DFT results

With DFT (r2SCAN), we obtain for Hf<sub>4</sub>N(110) (Pm-3m) (top layer a half layer of Hf, then Hf<sub>2</sub>N) an outer atoms move out from slab middle (Hf) of -0.17 Å. With DFT (r2SCAN), we obtain for W<sub>2</sub>CuDyO<sub>8</sub>(001) (P-1) (top layer a half layer of Cu, then O) an outer atoms move out from slab middle (Cu) of -0.60 Å. Calculations on Au<sub>2</sub>SrGe<sub>2</sub>(103) (I4/mmm) (top layer Au, then Ge) with DFT (r2SCAN) yield an outer atoms move out from slab middle (Au) of -0.38 Å. With DFT (r2SCAN), we obtain for melilite-type CuBa<sub>2</sub>Ge<sub>2</sub>O<sub>7</sub>(201) (top layer O, then O, O, O, Ge, Ge and Ba<sub>2</sub>O) an outer atoms move out from slab middle (O) of -0.54 Å. Calculations on GaInZnO<sub>4</sub>(11-20) (R3m) (top layer GaInZnO4, then GaInZnO4) with DFT (r2SCAN) yield an outer atoms move out from slab middle (Ga) of -0.17 Å, an outer atoms move out from slab middle (In) of -0.16 Å and an outer atoms move out from slab middle (Zn) of -0.26 Å. Calculations on MnBa<sub>2</sub>O<sub>3</sub>(010) (C2/c) (top layer a half layer of Mn<sub>4</sub>O<sub>2</sub>, then 2 O) with r2SCAN+U yield an outer atoms move out from slab middle (Mn) of -0.23 Å and an outer atoms move out from slab middle (O) of -0.02 Å. Calculations on cubic Laves phase Co<sub>2</sub>Sc(110) (top layer a half layer of Co, then ScCo) with DFT (r2SCAN) yield an outer atoms move out from slab middle (Co) of -0.21 Å. With DFT (r2SCAN), we obtain for Al<sub>9</sub>Rh<sub>2</sub>(010) (P2<sub>1</sub>/c) (top layer Al, then Al) an outer atoms move out from slab middle (Al) of -0.84 Å. Calculations on Ba<sub>3</sub>TeS<sub>2</sub>(10-10) (P-3m1) (top layer a half layer of BaTe, then BaS) with r2SCAN+rVV10 yield an outer atoms move out from slab middle (Te) of 0.31 Å and an outer atoms move out from slab middle (Ba) of -0.34 Å. Calculations on H<sub>6</sub>O<sub>2</sub>ZrF<sub>6</sub>(11-2) (C2/c) (top layer F, then F, H and F) with r2SCAN+rVV10 yield an outer atoms move out from slab middle (F) of -0.76 Å. With DFT (r2SCAN), we obtain for Ta<sub>2</sub>TiO<sub>6</sub>(001) (P4<sub>2</sub>/mnm) (top layer a half layer of TiO<sub>2</sub>, then TaO<sub>2</sub>) an outer atoms move out from slab middle (Ti) of -0.40 Å. With DFT (r2SCAN), we obtain for the (01-12) surface of Ca3(BO3)2 (R-3c) (ending in O over Ca) an outer atoms move out from slab middle (O) of -0.06 Å.